First-principles data

MS1 predicts that As3Bi2P3S12 [Pm] (remark: doubtful: it includes the strain energy of another functional's geometry) has a ΔH_mix relative to BiAs3S6 (P21/m) and BiP3S6 (P21/m) of 2.517 meV/atom.
MS1 predicts that AsBi2P5S12 [Pm] (remark: doubtful: it includes the strain energy of another functional's geometry) has a ΔH_mix relative to BiAs3S6 (P21/m) and BiP3S6 (P21/m) of -2.964 meV/atom.